DFT results

Task: estimate the r2SCAN result for orthorhombic BiCrO3.
Answer: largest altermagnetic splitting 0.24 eV, mean altermagnetic splitting 0.036 eV and lead of the best altermagnetic order over the best other 4.4 meV per magnetic atom

Task: estimate the r2SCAN+U result for CdNiAlO4 (C2/c).
Answer: density 5.81 g/cm³ and energy above competing phases 22 meV/atom